DFT results

When the point defect Ruᵢ in wurtzite GaN (P6₃mc) (charge 0, atom: N with 1 Ru at 1.82 Å and 2 Ga at 1.85 to 1.92 Å, 1.8 Å from the defect) is calculated with HSE06 ΔSCF on r2SCAN geometries (remark: such values missed their lab check; the ground state's spin is unsure), the E_B(N 1s) − E_B(N 1s, perfect crystal) is -0.73 eV.
When an H atom (of a hydroxyl; nearest O at 0.977 and 1.99 Å; its O has In at 2.13 Å (which has 5 O), In at 2.14 Å (6 O)) at interstitial H (charge +1; as a hydroxyl; nearest metals In at 2.6 Å, In at 2.8 Å, In at 2.8 Å, Ga at 3.3 Å and In at 3.6 Å) in a-InGaO (In:Ga = 2:1) is calculated with LAK on r2SCAN geometries (remark: such values missed their lab check, which had only other elements; a learned potential made the glass), the ²H C_Q is 0.259 MHz and the electric field gradient asymmetry parameter is 0.07.